First-principles data

formula & symmetry & case & theory & remark & surface energy [J m-2] & measured \\
\hline
CdO (0001) & P63/mmc & 9.5 Å film & HSE & - & 0.49 & CdO (Fm-3m): mean surface energy 0.5 J/m² (rough surface enthalpy from heat of dissolution of powder, heat of solution calorimetry) \\
Ge2Hf2Ru (100) & P4/mbm & 9.6 Å film & MS-PBEl & doubtful: it includes the strain energy of another functional's geometry & 2.04 & - \\
Mg3Ru & I4/mmm & (100) surface, 10.2 Å film & HISS & doubtful: it includes the strain energy of another functional's geometry & 1.04 & - \\
AsMgPd2 (001) & Cmcm & 14.4 Å film & CHGNet 0.3.0 (machine-learned potential) & - & 0.61 & - \\